First-principles data

* GeCl₄ adsorbate on dimerized Si₀.₅Ge₀.₅(100), 2×1 reconstruction, every dimer atom carrying exactly one H, coverage 0.82 per nm², reacted: split into GeCl3 (on Ge) and Cl (on Si), 1 Ge-Cl bond opened: RPBE-D3//r2SCAN+rVV10 (remark: not checked against measurements; one random arrangement of the alloy; other products may be lower) reaction energy for chemisorption from the gas, with reaction at the surface (negative = exothermic) -1.02 eV
* YF3(010), reaction Y* + F* + CH4(g) → Y(CH3)* + HF(g) at a top Y atom (originally bonded to 8 F), 1.66 nm² cell: rev-vdW-DF2//r2SCAN+rVV10 (remark: not checked against measurements) ΔE of ligand uptake 2.87 eV
* a free-standing (110) film of 8 cation layers cut from tetragonal (P42/nmc) ZrO2, indexed on a 3.6 × 3.6 × 5.2 Å cell, with 2 H2O taken up on each face per 26 Å² cell: r2SCAN on r2SCAN+rVV10 geometries (remark: not checked against measurements; sensitive to the arrangement of H) magnitude of the vacuum-level step across the film 0.00 eV
* 2H-WS2 (P63/mmc) with As on 1.56% of the S sites (5.7×10²⁰ cm⁻³), bulk layered crystal, periodic array of neutral dopants, at the undoped r2SCAN+rVV10 lattice, no spin-orbit coupling: HSE06 on r2SCAN+rVV10 geometries (remark: not checked against measurements) free holes per dopant 1, calculated host bandgap before doping 1.576 eV
* reaction CH4* → CH3* + H* on Al-terminated RuAl(100) precovered with 5.6 CH3 per nm², lateral cell area: 1.07 nm²: harmonic transition-state theory on r2SCAN+rVV10//rev-vdW-DF2 (remark: the same calculation in rev-vdW-DF2 missed its lab check on clean surfaces' barriers) log₁₀ of the forward rate constant k_f (s⁻¹) at 200 °C -3.5, log₁₀ of the forward rate constant k_f (s⁻¹) at 300 °C -1.0, log₁₀ of the forward rate constant k_f (s⁻¹) at 400 °C 0.7, log10 of the reactive sticking coefficient at 300 °C, neglecting site blocking by the layer -13.1
* Ir(111) surface with a 1/4 ML (2×2) oxygen overlayer in fcc hollow sites, Cl atom (bonded to Ir of the surface) of reacted SiMe3Cl (split into C3H9Si (on O) and Cl (on Ir)), areal coverage of 0.98 per square nanometer: r2SCAN ΔSCF on r2SCAN+rVV10 geometries (remark: its lab check passed, but had no case like this; other products may be lower) Cl 2p3/2 binding energy (referenced to the Fermi level, calibrated to one measured line) 197.03 eV
* TiRuSi in Pnma, r2SCAN structure, axes b < a < c: r2SCAN + spin-orbit coupling + Boltzmann transport with a constant mean free path (remark: the same calculation in r2SCAN missed its lab check; the mean Hall coefficient's sign depends on the scattering that is assumed) 295 K ordinary Hall coeff. (low field, B along a, − for electrons, + for holes) 7.79 ×10⁻¹⁰ m³/C, normal Hall coefficient at 295 K (low field along b, negative for n-type conduction) -19.1 ×10⁻¹⁰ m³/C, ordinary Hall resistivity per unit field ρ_H/B at 295 K for weak B along c (negative for electron-like conduction) -21.9 ×10⁻¹⁰ m³/C, directional mean of the ordinary Hall coefficient for ω_cτ ≪ 1 at 295 K (R_H < 0 for electrons) -11.0 ×10⁻¹⁰ m³/C
* zinc-blende InP in F-43m, B on P's site, charge -2, no free-carrier scattering, 1e20 defects/cm³: HSE06 (partly with r2SCAN force constants) + T-matrix and Boltzmann transport (remark: the same calculation in r2SCAN missed its lab check on dopants that give free carriers; the defect's scattering is probably a little low) κ_L at 200 K 64.7 W m-1 K-1, κ_L at 400 K 32.8 W m-1 K-1, κ_L at 600 K 21.4 W m-1 K-1
* reaction InHCl₂(g) + e⁻ → InCl₂(g) + H⁻(g): PBE0-D3(BJ)//ωB97X-D3(BJ) (remark: not checked against measurements) reaction threshold energy from thermochemistry at 0 K 2.13 eV
* the gas-phase dissociative electron attachment e⁻ + Sb(CF3)Cl2 → SbCl2 + CF3⁻: B2GP-PLYP-D3(BJ)//ωB97X-D3(BJ) (remark: not checked against measurements) reaction threshold energy from thermochemistry at 0 K 0.54 eV
* amorphous oxide with a metal composition of In:Ga:Zn = 3:1:2, In atom (bonded to 5 O; to 4 O without the defect; 2.48 Å from the defect) at interstitial H (charge -1; as a hydroxyl; nearest metals In at 2.4 Å, In at 2.5 Å, Ga at 2.6 Å, Zn at 2.7 Å and Zn at 2.8 Å): LAK on r2SCAN geometries (remark: such values missed their lab check, which had only other elements; a learned potential made the glass; metals trap two of the electrons, and in HSE06 such forms are almost never as stable as charge +1) C_Q(¹¹⁵In) 322 MHz
* monoclinic GaAl₇N₈ in Cm, monoclinic, hydrogen substituting for nitrogen, ordered alloy, Wyckoff 4b, NN: 3 Al + 1 Ga, d_avg = 1.90 Å: G₀W₀@r2SCAN + r2SCAN relaxation energies (remark: a charge may not be stable; the host's gap may be too narrow; not converged with the cell's size; not checked against measurements) transition level ε(2-/1-) measured from the VBM 5.43 eV
* low-density a-InGaZnO₄ model with ρ = 4.75 g·cm⁻³, Zn atom (bonded to 4 O; 2.64 Å from the defect) at interstitial H (charge -1; as a hydroxyl; nearest metals Zn at 2.5 Å, In at 2.6 Å, Zn at 2.6 Å, In at 3.0 Å and Zn at 3.0 Å): LAK on r2SCAN geometries (remark: such values missed their lab check; a learned potential made the glass; it may ionize in a larger cell; metals trap two of the electrons, and in HSE06 such forms are almost never as stable as charge +1) ⁶⁷Zn C_Q 26.1 MHz
* gaseous TiCl2Br2, name: dibromodichlorotitanium: CCSD(T)//ωB97X-D3(BJ) (remark: not checked against measurements; a large triples correction) electron affinity at the fixed neutral geometry 2.28 eV, EA_ad 2.78 eV, anion vertical electron detachment energy (VEDE) 3.13 eV
* amorphous Ga2O3, O atom (bonded to 3 Ga; 4.00 Å from the defect) at interstitial H (charge -1; as H on metal; nearest metals Ga at 1.6 Å, Ga at 2.4 Å, Ga at 2.6 Å, Ga at 2.9 Å and Ga at 2.9 Å): HSE06 on r2SCAN geometries (remark: such values missed their lab check; a learned potential made the glass; the structure isn't a minimum in HSE06; usually not the lowest form at this charge) ¹⁷O quadrupole coupling constant (C_Q) 6.30 MHz
* low quartz (SiO₂), fluorine substituting for oxygen complexed with fluorine in an interstitial position, charge 0, C1 symmetry, local vibrational mode: the highest of 2, mainly a stretch of Si-F, in a phonon gap: DFT-r2SCAN (remark: its lab check passed, but had no case like this) Δω_harm (²⁸Si→³⁰Si, one Si at 1.58 Å from defect F) -10.2 cm^-1
* hexagonal Ru in P6₃/mmc, hexagonal, (0001) cleavage through a layer of substitutional Sc on Ru sites, 1 Sc per 4 primitive in-plane unit cells (planar density 3.95 × 10¹⁴ cm⁻²), electrically neutral cell, fracture plane between layers initially 2.13 Å apart: r2SCAN+rVV10 on r2SCAN geometries (remark: not checked against measurements) change in work of separation per Sc solute atom vs. the undoped crystal, without surface relaxation -0.90 eV, ideal cleavage strength (rigid separation, estimated at the opening where the r2SCAN stress peaks) 37.2 GPa, relative change in maximum cleavage stress with respect to the pristine crystal, estimated at the separation where the r²SCAN traction peaks -11.4 %
* CNCO/Co(0001): RPBE//rev-vdW-DF2 (remark: the same calculation in rev-vdW-DF2 missed its lab check) E_form using CH₄, NH₃, H₂O and H₂ gases as references 4.78 eV
* HfO₂(1̄11) (monoclinic, fluorinated, 18.3 F/nm²), one impact of a neutral 25 eV Ar atom, incident along the normal, aimed at a point 0.1 Å from the highest atom, which is F, on a line that passes 0.08 Å from F 1.8 Å above the top and 0.69 Å from Hf at the top, slab at 0 K: PBEsol molecular dynamics (remark: not checked against measurements; one trajectory, not a mean) number of the slab's bonds left broken (between the atoms that remain, after relaxing) 13, number of new bonds in the slab (between the atoms that remain, after relaxing) 7
* TiSi2 in Fddd, Mg on Si's site, with a the shortest axis and c the longest: RPBE + defect scattering theory (remark: not checked against measurements) Δρ_0,avg/c in the dilute limit 13.4 μΩ cm per at.%
* F_O in amorphous In-Ga-Zn-O (In:Ga:Zn = 2:3:1), O site, d(Ga–O) = 1.85, 2.02 Å and d(In–O) = 2.09 Å in the defect-free cell: DFT-r2SCAN (remark: a learned potential made the glass; not checked against measurements; one site in one model) O-vacancy filling reaction energy vs. ½F₂ (q_empty = 0, q_filled = +1, E_F at CBM, favorable below zero) -4.86 eV, O-vacancy filling reaction energy vs. ½F₂ (q_empty = +2, q_filled = +1, E_F at CBM, favorable below zero) -4.14 eV
* the gas-phase dissociative ionization e⁻ + LaH(OMe)2 → La(OMe)2⁺ + H + 2 e⁻: CCSD(T)//ωB97X-D3(BJ) (remark: not checked against measurements) reaction threshold energy from thermochemistry at 0 K 7.54 eV
* bare Cu(111), ordered monolayer of the phosphonic acid C18H39O3P (R-PO(OH)2 → RPO3* + H2, R = octadecyl), 4.55 molecules per nm², 1 per cell: rev-vdW-DF2 gauche defect count of the molecular tails 0 per cell, average number of bonds anchoring the adsorbate to the surface 6 per molecule, mean d(O_mol–Cu_surf) 2.10 Å
* gas-phase dissociative ionization e⁻ + ZrCl(OMe) → Zr(OMe) + Cl⁺ + 2 e⁻: B2GP-PLYP-D3(BJ)//ωB97X-D3(BJ) (remark: not checked against measurements; a ground state's spin is unsure; spin-contaminated) reaction threshold energy from thermochemistry at 0 K 18.07 eV